First-principles data

When tetragonal Y2RhCu3Ge4 in P-4m2, No. 115 is calculated with DFT-r2SCAN, the permittivity at 633 nm (ε1) is -2.9 and the permittivity at 633 nm (ε2) is 16.

We ran DFT-r2SCAN on cubic V3RhN in Pm-3m, No. 221 and found that its permittivity at 633 nm (ε1) is -2.7 and its permittivity at 633 nm (ε2) is 29.

When Sc2RuIn2 in I4/mmm is calculated with DFT-r2SCAN, the permittivity at 633 nm (ε1) is -9.9 and the permittivity at 633 nm (ε2) is 33.

We ran DFT-r2SCAN on tetragonal LaAg4Al2 in I4/mmm, No. 139 and found that its permittivity at 633 nm (ε1) is -1.5 and its permittivity at 633 nm (ε2) is 23.

When hexagonal Pr5Ge3C in P63/mcm, No. 193 is calculated with DFT-r2SCAN, the permittivity at 633 nm (ε1) is 6.3 and the permittivity at 633 nm (ε2) is 15.

We ran DFT-r2SCAN on LaSc2Ga4 in Immm and found that its permittivity at 633 nm (ε1) is 0.78 and its permittivity at 633 nm (ε2) is 15.

When Ru4Al3B2 in P4/mmm is calculated with DFT-r2SCAN, the permittivity at 633 nm (ε1) is 6.2 and the permittivity at 633 nm (ε2) is 16.

We ran DFT-r2SCAN on BaNiGa4 in Pmma and found that its permittivity at 633 nm (ε1) is 0.06 and its permittivity at 633 nm (ε2) is 24.

When Sn7Te10 in R-3m is calculated with r²SCAN+rVV10, the permittivity at 633 nm (ε1) is 6.4 and the permittivity at 633 nm (ε2) is 15.

We ran DFT-r2SCAN on tetragonal Hf2TaZn in P4/mmm, No. 123 and found that its permittivity at 633 nm (ε1) is 6.3 and its permittivity at 633 nm (ε2) is 19.

When Sc6Ga2ON in Fm-3m is calculated with DFT-r2SCAN, the permittivity at 633 nm (ε1) is -2.2 and the permittivity at 633 nm (ε2) is 23.

When hexagonal LaNi2Si in P63/mmc, No. 194 is calculated with DFT-r2SCAN, the permittivity at 633 nm (ε1) is -4.0 and the permittivity at 633 nm (ε2) is 16.

When tetragonal Y4Al2O in I4/mmm, No. 139 is calculated with DFT-r2SCAN, the permittivity at 633 nm (ε1) is -3.3 and the permittivity at 633 nm (ε2) is 15.

When Sr3LaPt8 in R3m is calculated with DFT-r2SCAN, the permittivity at 633 nm (ε1) is -6.3 and the permittivity at 633 nm (ε2) is 22.

When rhombohedral CaMg2Zn9 in R-3m, No. 166 is calculated with DFT-r2SCAN, the permittivity at 633 nm (ε1) is -11 and the permittivity at 633 nm (ε2) is 40.

When La2Au5Al8Si2 in Cmmm is calculated with DFT-r2SCAN, the permittivity at 633 nm (ε1) is -2.9 and the permittivity at 633 nm (ε2) is 9.4.